## TaCrPt6 [P-6m2]
r²SCAN results
remark: doubtful: two programs disagree under PBEsol
mean density of states in a window of roughly ±0.2 eV centred on EF: 0.825 states/eV per atom